Formula  Case  Theory  Remark  Isotropic ¹⁷O HFCC [MHz]  Anisotropic ¹⁷O hyperfine coupling constant b (A∥ = a + 2b) [MHz]  Nuclear quadrupole coupling constant of ¹⁷O [MHz]  Voronoi atomic spin population ρ [electrons]
baddeleyite-type hafnia  (Sn_Hf–W_Hf) defect complex, charge -1, spin 1/2, about C1 symmetry, nucleus: O with 2 Hf at 2.01 to 2.09 Å and 1 Sn at 2.09 Å, 3.85 Å from the atom with the most spin  PBEsol on HSE06 geometries  this charge is never the stable one; may be spin-contaminated  40.4  5.33  -2.42  -0.036